Computed values

Li4Ag8ZnGa3 (space group No. 221)
functional: PBE
remark: doubtful: it includes the strain energy of another functional's geometry
formation energy: -0.2 eV/atom

M'-YTaO4 (space group P2/c), (010) surface, 5.5 Å film
functional: MACE-MPA-0 (machine-learned potential)
surface energy: 0.5 J/m2

FeNi2 (space group No. 139)
functional: PBE
density of states within about 0.2 eV of the Fermi level: 0.822 states/eV per atom
mean Fermi velocity: 3.660 10⁵ m/s
spin polarisation near the Fermi level: -58.84 %
largest spin moment on one atom: 2.645 μB

fluorite-type CoSi2(111) surface (space group No. 225), 15.3 Å thick
functional: LDA
work function: 5.3 eV
lab value: CoSi2 (Fm-3m): work function = 4.4 eV